First-principles data

At the r²SCAN level, L21 Ni2TaAl shows a density of 10.34 g/cm³, an energy above competing phases of 8 meV/atom, a cohesive energy of 5.69 eV/atom and a states at Fermi level of 0.51 per eV per atom. At the r²SCAN level, TlHfTe2 [P3m1] shows a density of 7.94 g/cm³, an energy above competing phases of 68 meV/atom, a cohesive energy of 3.92 eV/atom and a states at Fermi level of 0.62 per eV per atom. At the r2SCAN+rVV10 level, TlSmSe2 [R-3m, #166] shows a density of 7.16 g/cm³ and an energy above competing phases of -49 meV/atom. Measurements on TlSmSe2 (monoclinic) find a density of 6.94 g/cm³ (X-ray). At the r²SCAN level, BaSrSb [I4/mmm, #139] shows a density of 4.67 g/cm³, an energy above competing phases of -11 meV/atom, a cohesive energy of 3.23 eV/atom and a states at Fermi level of 0.22 per eV per atom. According to r2SCAN+rVV10, Ba2ZnN2 [I4/mmm] has a density of 5.52 g/cm³, an energy above competing phases of -70 meV/atom and a cohesive energy of 3.81 eV/atom. At the r²SCAN level, AcIrGaSn2 [P4/nmm, #129] (spin-paired calculation) shows a density of 9.68 g/cm³, a cohesive energy of 4.52 eV/atom and a states at Fermi level of 0.507 per eV per atom. At the r²SCAN level, L12 Pt3Ga shows a density of 18.22 g/cm³, a cohesive energy of 5.43 eV/atom and a states at Fermi level of 0.68 per eV per atom. At the r²SCAN level, CsTh3Sb4 [R-3m, #166] shows a density of 7.29 g/cm³, an energy above competing phases of 14 meV/atom, a cohesive energy of 4.58 eV/atom and a states at Fermi level of 0.33 per eV per atom.